Simulation summary

1. PtPdTe4 in P2/m: GGA-PBEsol N(E) within ~0.4 eV of EF 0.430 states/eV per atom